Calculated properties

Co_Cu in Ga₅Cu₂Ba (Immm) (1 out of 8) was studied in optPBE-vdW, where its density of states within about 0.4 eV of the Fermi level equals 0.354 states/eV per atom.